{"formula": "orthorhombic InZr₃Hf₂", "sg": "Pmc2₁", "xc": "DFT-r2SCAN", "bare plasma frequency ωpl [eV]": 2.22, "root-mean-square Fermi velocity [×10⁵ m/s]": 2.11, "interconnect figure of merit ρλ [×10⁻¹⁶ Ω m²]": 23.1, "ωp,min [eV]": 1.97, "largest intraband plasma frequency [eV]": 2.64, "ρλ along the most favorable axis [×10⁻¹⁶ Ω m²]": 16.5}
{"formula": "monoclinic CeTe₄Br₆", "sg": "C2/m", "xc": "r2SCAN+rVV10", "ΔEf [eV atom⁻¹]": -0.87}
{"formula": "C40H24F4N2O8Rh2", "sg": "P-1", "xc": "r2SCAN+rVV10", "elastic constant C45 [GPa]": -0.4, "elastic constant C46 [GPa]": -0.7, "elastic constant C56 [GPa]": 0.7}
{"formula": "tetragonal CrRu₂Si", "sg": "P4/mmm", "xc": "r2SCAN with spin–orbit coupling", "MCA constant [MJ/m³]": -0.39, "E_MAE [meV per magnetic atom]": -0.12}
{"formula": "monoclinic VAs₂", "sg": "C2/m", "xc": "DFT-r2SCAN", "electronic DOS at the Fermi energy [per eV per atom]": 0.13}
{"formula": "monoclinic NiFe₃P₈", "sg": "P2/m", "xc": "DFT-r2SCAN", "logarithmic volume derivative of the magnetic moment": 2.37, "bulk modulus −V(∂P/∂V) [GPa]": 167}
{"formula": "ScRu4ZnGa2", "sg": "P4/mmm", "xc": "DFT-r2SCAN", "mean Sc Bader volume [Å³]": 9.2, "mean Ru Bader volume [Å³]": 17.3, "mean Zn Bader volume [Å³]": 10.7, "mean Ga Bader volume [Å³]": 12.2}
{"formula": "monoclinic CoAc₂CeO₆", "sg": "P2₁/c", "xc": "r2SCAN+U", "principal EFG component Vzz at the Co site [×10²¹ V/m²]": 9.43, "EFG asymmetry parameter η at the Co site": 0.38, "absolute value of the nuclear quadrupole coupling constant of cobalt [MHz]": 95.7, "position of the highest-frequency peak in the cobalt NQR spectrum [MHz]": 20.2, "principal EFG component Vzz at the Ac site [×10²¹ V/m²]": -27.1, "EFG asymmetry parameter η at the Ac site": 0.33}
{"formula": "C6H18Cl4MnN2", "sg": "P21/c", "xc": "r2SCAN+rVV10", "average Bader charge of N [e]": -1.13, "average Bader charge of H [e]": 0.18, "average Bader charge of Mn [e]": 1.43, "average Bader charge of C [e]": 0.11, "average Bader charge of Cl [e]": -0.76}
{"formula": "YRh4ZnAl2", "sg": "P4/mmm", "xc": "DFT-r2SCAN", "ΔEf [eV atom⁻¹]": -0.88}
{"formula": "monoclinic ZnHf₂Sb", "sg": "P2₁/m", "xc": "DFT-r2SCAN", "ε1 at 633 nm": 5.8, "imaginary permittivity ε″ at 633 nm": 16}
{"formula": "perovskite CoGdO₃", "xc": "r2SCAN+U", "ΔEf [eV atom⁻¹]": -2.53}
{"formula": "trigonal Rh₂BaO₆", "sg": "P-31m", "xc": "DFT-r2SCAN", "partial DOS of Ba 5d states at EF per eV and Ba atom": 0.013, "partial DOS of Rh 4d states at EF per eV and Rh atom": 0.30, "partial DOS of O 2p states at EF per eV and O atom": 0.11}
{"formula": "monoclinic CuLiF₅", "sg": "C2/c", "xc": "DFT-HSE06", "calculated bandgap energy [eV]": 2.27}
{"formula": "monoclinic ZrAg₂F₆", "sg": "C2/c", "xc": "r2SCAN with spin–orbit coupling", "spin splitting of the valence band [meV]": 0.00, "spin-splitting parameter α of the valence band [eV Å]": 0.00, "spin splitting of the conduction band [meV]": 0.00, "spin-splitting strength α in the conduction band [eV Å]": 0.00}
{"formula": "monoclinic KPuO₅P", "sg": "C2/c", "xc": "DFT-r2SCAN", "net spin moment [Bohr magnetons per atom]": 0.50}
{"formula": "orthorhombic AuZnKSe₂", "sg": "Cmme", "xc": "DFT-HSE06", "calculated minimum direct band gap [eV]": 2.14, "bandgap calculated with spin–orbit coupling (SOC) [eV]": 2.07, "calculated direct band gap with SOC [eV]": 2.07}
{"formula": "cubic CdLi₂Ge", "sg": "Fm-3m", "xc": "DFT-r2SCAN", "ε1 at 633 nm": 24, "imaginary permittivity ε″ at 633 nm": 43}
{"formula": "Na3Nd2TbS6", "sg": "C2/m", "xc": "r2SCAN shifted to the HSE06 gap", "index of refraction at 589 nm for light polarized perpendicular to the ab-plane": 2.25, "index of refraction along a at a wavelength of 589 nm": 2.40, "real part of the refractive index for E ∥ b at 589 nm": 2.40}
{"formula": "monoclinic FeCuSe₄", "sg": "P2/m", "xc": "DFT-r2SCAN", "Cu magnetic moment [Bohr magnetons]": -0.08, "Fe magnetic moment [Bohr magnetons]": 3.07}
{"formula": "monoclinic GdBr₃·6H₂O", "sg": "P2/c", "xc": "r2SCAN+rVV10", "saturation magnetic polarisation Js [T]": 0.31}
{"formula": "monoclinic Sn₃InCl₇", "sg": "C2/m", "xc": "r2SCAN+rVV10", "volume [Å³/atom]": 27.8}
{"formula": "Fe2Ni6Cu", "sg": "C2/m", "xc": "DFT-r2SCAN", "elastic constant C11 [GPa]": 325, "elastic constant C12 [GPa]": 174, "elastic constant C13 [GPa]": 124, "elastic constant C22 [GPa]": 269, "elastic constant C23 [GPa]": 163, "elastic constant C33 [GPa]": 321}
{"formula": "LiFeN", "sg": "Pnma", "xc": "DFT-r2SCAN", "volume [Å³/atom]": 11.2}